Simulation summary

Task: estimate the rev-vdW-DF2 result for the reaction Ru(CH3CH)Cp(CO)2* → RuCp(CO)2* + CH3CH* on Ru(10-11) (remark: the barrier may be far too high, as the path may not begin at the reactant's lowest pose).
Answer: TS Ru···C distance (bond cleavage) 2.62 angstrom, ν‡ (magnitude of the imaginary frequency, fixed slab) 227 cm⁻¹, net adsorbate charge at the transition state from Bader analysis -1.04 e and zero-point vibrational energy correction to the forward reaction barrier -0.10 eV